{"formula": "InGaZnO₄ in a low-density amorphous state at 4.75 g/cm³", "case": "Zn atom (bonded to 4 O at 1.90 to 2.02 Å), quenched structure 2, no defects", "xc": "HSE06 on r²SCAN geometries", "remark": "such values missed their lab check; a learned potential made the glass", "nuclear quadrupole coupling constant C_Q of ⁶⁷Zn [MHz]": 22.3}
{"formula": "amorphous mixed oxide of indium, gallium and zinc in the atomic proportions 1:3:6", "case": "Zn atom (bonded to 5 O at 1.93 to 2.39 Å), quenched structure 1, no defects", "xc": "r²SCAN", "remark": "such values missed their lab check; a learned potential made the glass", "nuclear quadrupole coupling constant C_Q of ⁶⁷Zn [MHz]": 22.3, "quadrupole asymmetry parameter η": 0.59}